Computed values

r²SCAN+rVV10//rev-vdW-DF2 predicts that MoO₂Br* dissociation to MoOBr* + O* at the (321) surface of molybdenum (remark: this method puts whole depositions too far uphill) has a reaction energy (each species adsorbed separately) of -0.49 eV. HSE06-D3(BJ)//r²SCAN+rVV10 predicts that the reaction [C4H12NSi]* + Mo(PhEt)2 → [C4H12NSi]Mo(PhEt)* + PhEt (Mo(PhEt)2 = bis(ethylbenzene)molybdenum) at a full inhibitor layer of bis(dimethylamino)dimethylsilane (bound by SiMe2(NMe2)2 + H* → SiC4H12N* + C2H7N; 1.8 per nm²), less one molecule per cell, on amorphous Al2O3 with 7.2 OH per nm² (1.11 nm² cell) (remark: not checked against measurements; one patch of a glass that a learned potential made; the slab has a lower form) has a reaction energy (from the separated reactants to the separated products) of 1.62 eV. r²SCAN+rVV10 gives the etch step (*O)2SiF2 + FNO(g) → (*O)SiF3 + *ONO (FNO breaking the Si-O back bond) on geminal-silanol-terminated α-quartz SiO₂(0001) (9.7 OH nm⁻²) (1.44 nm² supercell) a highest occupied level of the slab (before the step, relative to vacuum) of -8.17 eV, a lowest unoccupied level of the slab (before the step, relative to vacuum) of -1.95 eV and a change in the cell's outward dipole (with the products adsorbed, from the surface before the step) of 0.14 e Å. r²SCAN+rVV10 predicts that Er-doped rutile TiO₂ with 2 Er replacing Ti and 1 O vacancy per 12 formula units (Pm-symmetry configuration, lowest in energy of those found, stress σ = 0) (remark: not checked against measurements; the rutile cell can't hold a distortion that may lower it; its symmetry isn't settled) has a mean bond length of Er of 2.204 Å, a shortest bond of Er of 2.166 Å, an effective coordination number of Er of 6, a largest displacement of Er from its ideal site of 0.16 Å, a mean bond length of Ti of 1.918 Å and a shortest bond of Ti of 1.740 Å. rev-vdW-DF2 gives the CHCCC adsorbate on Ru(0001) (remark: this method missed its lab check) a formation energy (against CH4(g) and H2(g)) of 4.98 eV. r²SCAN with semicore states predicts that an O atom (bonded to 2 In and 2 Zn at 1.94 to 2.14 Å) in amorphous InGaZnO4 (cooled at 3 K/ps) (defect-free, quenched sample 4) (remark: such values missed their lab check; a learned potential made the glass) has a quadrupole coupling C_Q of ¹⁷O of -2.20 MHz. PBE0-D3(BJ)/SMD//B3LYP-D4 with no outer waters predicts that the aqueous conversion of [Sn(CH3N5)(OH)(H2O)2]⁺ (distorted seesaw, singlet, ligand bound by 1 ring N, protonated at ring N) to [Sn(CH2N5)(H2O)4]⁺ (square pyramidal, singlet, ligand bound by 1 ring N) (balanced by liquid water; ligand, in any protonation state: 5-aminotetrazolate) (remark: not checked against measurements) has a standard Gibbs energy change at 25 °C of 32.5 kJ/mol. r²SCAN+rVV10 gives Al/Nb co-substituted Pca2₁ HfO₂ (Al on 3.12% of cation sites, Nb on 3.12% of cation sites) (stress-free, one Hf₃₀AlNbO₆₄ SQS, homogeneous ferroelectric reversal, oxygen shifting across the cation planes via the Pbcm phase) (remark: this method missed its lab check; real films switch at far lower fields) an intrinsic coercive field from the path's steepest slope (forward) of 15.7 MV/cm and an intrinsic coercive field from the path's steepest slope (backward) of 15.6 MV/cm. ωB97M-V//ωB97X-D3(BJ) gives gaseous BCl2(OiPr) (name: dichloro(isopropoxy)borane) a O 2p share of the orbital emptied by vertical ionization of 37 %, a Cl 3p share of the orbital emptied by vertical ionization of 32 %, a C 2p share of the orbital emptied by vertical ionization of 22 %, a H 1s share of the orbital emptied by vertical ionization of 6 % and a root-mean-square radius of the orbital emptied by vertical ionization of 2.1 Å. scalar-relativistic MP2 gives an isolated neutral N–Ne atom pair (spin treatment: unrestricted, state: lowest found) (remark: unlike r2SCAN's) a net number of unpaired spins (0.7 Å apart) of 3. r²SCAN+rVV10 gives the reaction aniline → NHPh* + H* (by N-H scission) on H-covered Co(0001) (1 ML, fcc sites) (0.84 nm² surface unit cell) (remark: not checked against measurements) a reaction energy (from the separated reactants to the adsorbed products) of 1.26 eV. ωB97M-V//ωB97X-D3(BJ) predicts that the gas-phase dissociation MoO(OEt)⁻ → MoO⁻ + OEt (remark: not checked against measurements; a ground state's spin is unsure; a structure keeps a stray imaginary mode) has a dissociation energy at 0 K of 4.30 eV. HSE06-D3(BJ)//r²SCAN+rVV10 predicts that the etch reaction AlF3(s) + 2 C2H6(g) → AlF(C2H5)2(g) + 2 HF(g) of AlF₃ bulk phase (R-3c) (remark: only r2SCAN+rVV10 has a lab check's verdict) has an overall reaction energy per atom removed of 6.88 eV. PBE0-D3(BJ)/SMD//B3LYP-D4 gives Sc–O bond cleavage in Sc(OH)₂(H₂O)-OSc(OH)₂(H₂O) (a cluster model of Sc₂O₃) by HF in aqueous solution (3 added explicit waters, c(etchant) = 1 mol/L, via initial addition of the new group to the metal) (remark: this method missed its lab check; includes the metal's uptake of water; the metal may hold too few waters; forms with a further bridge, which can be much lower, were left out) a Gibbs energy of the reactant complex relative to the separated reactants (25 °C) of -64.7 kJ/mol, a Gibbs energy of the first transition state relative to the separated reactants (Sc-F forms, 25 °C) of -31.4 kJ/mol, a Gibbs energy of the first intermediate relative to the separated reactants (with the bond whole and a new group other than water on the metal, 25 °C) of -100.3 kJ/mol, a Gibbs energy of the second transition state relative to the separated reactants (2 H transfers, 25 °C) of -63.8 kJ/mol, a Gibbs energy of the second intermediate relative to the separated reactants (with the bond whole and a new group other than water on the metal, 25 °C) of -63.7 kJ/mol and a Gibbs energy of the third transition state relative to the separated reactants (Sc-O breaks, 25 °C) of -52.0 kJ/mol. DFT-PBEsol predicts that Ag solute atom at the Σ3 (111) symmetric tilt grain boundary about [11̄0] in fcc Cu (one segregated atom for every 0.66 nm² of boundary) (remark: the same calculation in r2SCAN missed its lab check) has a segregation energy from a substitutional site in bulk Cu (negative if bound) (most stable site) of 0.00 eV. rev-vdW-DF2 predicts that the S vacancy in free-standing puckered monolayer SnS (remark: such values missed their lab check) has a transition level above valence band (0/-1) of 1.50 eV, a transition level below conduction band (0/-1) of 0.01 eV and a transition level relative to the vacuum level (0/-1) of -3.29 eV. optB88-vdW//rev-vdW-DF2 gives SiH₃Br* on Si-terminated TiSi₂(021) (C49 phase, cell with a < c < b) (remark: the same calculation in rev-vdW-DF2 missed its lab check on binding energies; some starts fell apart, so it may be short-lived) a harmonic free energy of adsorption at 10 Pa (200 °C) of 0.86 eV, a harmonic free energy of adsorption at 10 Pa (300 °C) of 1.10 eV and a harmonic free energy of adsorption at 10 Pa (400 °C) of 1.33 eV. DFT-r2SCAN gives the silicon-containing Σ = 3 (112)[11̄0] symmetrical tilt boundary in face-centred cubic Rh (substitutional at Rh site, 5.65 solute atoms/nm²) (remark: the solute changed the boundary's structure) a shortest Si-Rh distance of 2.41 Å, a shortest Si-Si distance of 2.69 Å, a Bader charge of the Si solute of 1.01 e and an expansion normal to the boundary, relative to the clean one of -0.17 Å. ωB97X-D3(BJ) predicts that the gas-phase oxidative addition Ir(C2H4)(acac) + NH3 → IrH(C2H4)(acac)(NH2) (acac: acetylacetonate) has an activation entropy at 298 K and 1 bar (from separated reactants, singlet path) of -157.1 J/(mol K) and a zero-point contribution to the activation enthalpy (from separated reactants, singlet path) of 0.1 kJ/mol. LAK on r²SCAN geometries gives an O atom (bonded to 2 In and 1 Ga; 3.44 Å from the defect) at an O vacancy holding one H (charge -1; as H on metal; the missing O was bonded to 1 In and 2 Ga; nearest metals Zn at 1.7 Å, In at 1.8 Å, In at 2.3 Å, In at 2.4 Å and Ga at 3.5 Å) in a-In–Ga–Zn–O with cation ratio In:Ga:Zn = 4:1:1 (remark: such values missed their lab check; a learned potential made the glass; metals trap two of the electrons, and in HSE06 such forms are almost never as stable as charge +1) a quadrupole coupling C_Q of ¹⁷O of 5.06 MHz. PBE0-D3(BJ) gives the gas-phase reaction InH2(OEt) → InH + EtOH (remark: not checked against measurements) an activation enthalpy at 298 K (one step) of 169.9 kJ/mol and an activation entropy at 298 K and 1 bar (one step) of 1 J/(mol K). harmonic transition-state theory on r²SCAN+rVV10//rev-vdW-DF2 predicts that the Cl ligand transfer (C5H5)TiCl3(a) + AlH₂(a) → (C5H5)TiCl2(a) + AlH₂Cl(a) on the (110) face of Al₃Ti terminated by aluminum (remark: the same calculation in rev-vdW-DF2 missed its lab check on barriers; may include the slab's own magnetism; only an estimate, as no saddle converged) has a log10 of the forward rate constant in s⁻¹ (200 °C, per site at unit coverages) of 7.7, a log10 of the forward rate constant in s⁻¹ (300 °C, per site at unit coverages) of 8.3, a log10 of the forward rate constant in s⁻¹ (400 °C, per site at unit coverages) of 8.7 and a log10 of the backward rate constant in s⁻¹ (300 °C, per site at unit coverages) of -1.2. scalar-relativistic Hartree-Fock predicts that an isolated pair of neutral C and Pd atoms (lowest electronic state found, head-on collision, by centre-of-mass energy) (remark: not checked against measurements) has a distance of closest approach (at 1000 eV) of 0.4088 Å and a distance of closest approach (at 3000 eV) of 0.2638 Å. DD-r²SCAN predicts that Mn on C's site in C (Fd-3m) (in its lowest form at each charge) has a relaxation volume (charge -1, Fermi level at the valence band top) of 9.0 Å³, a relaxation volume (charge -1, Fermi level at the conduction band bottom) of 8.1 Å³, a slope of the formation energy with tensile biaxial strain in the (001) plane (charge -1, Fermi level at the valence band top) of -472 meV/% and a slope of the formation energy with tensile strain under uniaxial stress along [110] (charge -1, Fermi level at the valence band top) of -233 meV/%.